Simulation summary

crystal, space group, system, functional, E_vac − EF [eV]
RhMoNb2(101) surface, P4/mmm, "top layer Mo, then Nb", DFT-r2SCAN, 3.73
RuP3(100) surface, P-1, "top layer P, then 2 P", DFT-r2SCAN, 5.03